{"formula": "Ni2Ac2Cl", "sg": "No. 187", "xc": "r2SCAN+rVV10", "ΔEf [eV atom⁻¹]": -1.0}
{"formula": "Sn2BiNaTe4", "sg": "No. 166", "xc": "r2SCAN+rVV10", "ΔEf [eV atom⁻¹]": -0.5}
{"formula": "AlInO3", "sg": "No. 160", "xc": "optB86b-vdW", "ΔEf [eV atom⁻¹]": -2.4}
{"formula": "TiCdCs2Se4", "sg": "No. 15", "xc": "r²SCAN", "ΔEf [eV atom⁻¹]": -1.3}
{"formula": "GaAcO3", "sg": "No. 221", "xc": "HSE06", "ΔEf [eV atom⁻¹]": -2.8}
{"formula": "ZnLiSiPN4", "sg": "No. 82", "xc": "r2SCAN+rVV10", "ΔEf [eV atom⁻¹]": -1.0}
{"formula": "WLi3O3N", "sg": "No. 186", "xc": "r²SCAN", "ΔEf [eV atom⁻¹]": -2.0}
{"formula": "(H3O)Ge2HBr2", "sg": "P3m1", "xc": "r2SCAN+rVV10", "ΔEf [eV atom⁻¹]": -0.5}
{"formula": "Pb2Pd3S2", "sg": "No. 199", "xc": "r²SCAN", "ΔEf [eV atom⁻¹]": -0.5}
{"formula": "CdCN2", "sg": "R-3m", "xc": "r2SCAN+D4", "ΔEf [eV atom⁻¹]": -0.1}
{"formula": "HgICl", "sg": "No. 63", "xc": "r2SCAN+D4", "ΔEf [eV atom⁻¹]": -0.6}
{"formula": "SnTlBa2", "sg": "No. 123", "xc": "r²SCAN", "ΔEf [eV atom⁻¹]": -0.6}
{"formula": "hexagonal yttrium oxide sulfide", "sg": "No. 164", "xc": "r2SCAN+rVV10", "ΔEf [eV atom⁻¹]": -3.6}
{"formula": "vanadium antimonate", "sg": "No. 88", "xc": "r²SCAN", "ΔEf [eV atom⁻¹]": -2.0}
{"formula": "Sn6NiLu2", "sg": "No. 65", "xc": "r²SCAN", "ΔEf [eV atom⁻¹]": -0.3}
{"formula": "ReLi3O5", "sg": "No. 2", "xc": "r²SCAN", "ΔEf [eV atom⁻¹]": -2.0}
{"formula": "Pt2SeCl2", "sg": "No. 119", "xc": "r²SCAN", "ΔEf [eV atom⁻¹]": -0.5}
{"formula": "USr2N3Br", "sg": "No. 14", "xc": "r²SCAN", "ΔEf [eV atom⁻¹]": -1.6}
{"formula": "Mn2BaSb2", "sg": "No. 164", "xc": "r2SCAN+rVV10", "ΔEf [eV atom⁻¹]": -0.7}
{"formula": "NbGaPb2O6", "sg": "No. 146", "xc": "r²SCAN", "ΔEf [eV atom⁻¹]": -2.0}
{"formula": "Cd3Au2La", "sg": "No. 191", "xc": "r²SCAN", "ΔEf [eV atom⁻¹]": -0.5}
{"formula": "calcium pernitride", "sg": "No. 139", "xc": "PBEsol", "ΔEf [eV atom⁻¹]": -0.6}
{"formula": "SnTiO4", "sg": "No. 65", "xc": "r²SCAN", "ΔEf [eV atom⁻¹]": -2.6}
{"formula": "NbSrN2", "sg": "No. 166", "xc": "r²SCAN", "ΔEf [eV atom⁻¹]": -1.2}
{"formula": "BiLiSb", "sg": "No. 216", "xc": "LDA", "ΔEf [eV atom⁻¹]": -0.2}
{"formula": "Cu3K2CsP2", "sg": "No. 166", "xc": "r²SCAN", "ΔEf [eV atom⁻¹]": -0.4}
{"formula": "HgCaO2", "sg": "No. 166", "xc": "r2SCANh", "ΔEf [eV atom⁻¹]": -1.9}
{"formula": "GaMgGe", "sg": "No. 129", "xc": "r²SCAN", "ΔEf [eV atom⁻¹]": 0.0}
{"formula": "Be2CaP2", "sg": "No. 164", "xc": "r2SCAN+rVV10", "ΔEf [eV atom⁻¹]": -0.9}
{"formula": "NH3OF4", "sg": "No. 146", "xc": "r2SCAN+rVV10", "ΔEf [eV atom⁻¹]": -1.2}
{"formula": "Bi4PtBa2", "sg": "No. 38", "xc": "r²SCAN", "ΔEf [eV atom⁻¹]": -0.7}
{"formula": "Lu6YOs3", "sg": "P4mm", "xc": "r²SCAN", "ΔEf [eV atom⁻¹]": -0.3}